DFT results

Task: estimate the rev-vdW-DF2 result for solid Nb(C7H7)(C5H4Me) (C7H7 has SMILES C1=CC=C[CH-]C=C1) (molecular crystal, space group P21/c, 4 formula units per primitive cell, hypothetical packing copied from the Ta analogue).
Answer: ρ 1.684 g/cm³ and unique-axis lattice constant 8.072 Å

Task: estimate the r2SCAN+rVV10 result for Be-doped polar orthorhombic ZrO2 (Pca2₁) with Be on 3.12% of cation sites and charge-compensating vacancies on 1.56% of O sites (film orientation (001), 0% biaxial strain, Zr31BeO63 simulation cell, one quasi-random structure).
Answer: mass density 5.879 g/cm³ and effective polar-mode frequency 294 cm⁻¹

Task: estimate the r2SCAN+rVV10 result for w-GaN with 33.3% Sc on the cation sublattice, ordered as complete columns parallel to c (Ga32Sc16N48 supercell, cell shape and volume relaxed to zero stress).
Answer: mass density 5.123 g/cm³, effective polar-mode frequency perpendicular to the c-axis 541 cm⁻¹ and effective polar phonon frequency parallel to c 477 cm⁻¹

Q: What does RPBE on rescaled r2SCAN cells give for amorphous Zr41Si11N48 (without spin) (remark: not checked against measurements; a learned potential made the glass)?
A: The mass density is 5.31 g/cm³.

Task: estimate the r2SCAN+rVV10 result for P21/c HfO2 with 3.12% of the cations replaced by Mg, charge-balanced by O vacancies at 1.56% site concentration (ε_xx = ε_yy = +3% referred to the polar phase's (111) plane, this phase's own lowest-energy orientation, one SQS realization, Hf31MgO63).
Answer: mass density 10.139 g/cm³ and effective polar-mode frequency 334 cm⁻¹

Q: What does GGA-PBEsol give for the amorphous phase of IrSi (structure obtained by quenching the liquid) (remark: a learned potential made the glass)?
A: The mass density is 12.5 g/cm³ and the volume change from the Pnma crystal with as many atoms (uncertain by 0.5 points or more) is 4.0 %.

Task: estimate the r2SCAN+rVV10 result for monoclinic P21/c HfO2 doped with 6.25% Ti on the cation sites (zero pressure, one Hf30Ti2O64 SQS).
Answer: mass density 9.895 g/cm³ and effective polar-mode frequency 340 cm⁻¹

Task: estimate the rev-vdW-DF2 result for solid Cu(C7H10F6NO)2 (C7H10F6NO has SMILES CNC(C)CC([O-])(C(F)(F)F)C(F)(F)F) (molecular crystal, space group P2/c, 2 formula units per primitive cell).
Answer: ρ 1.782 g/cm³, unique-axis lattice constant 6.936 Å and frequency of the lowest optical mode at the Γ point 15 cm⁻¹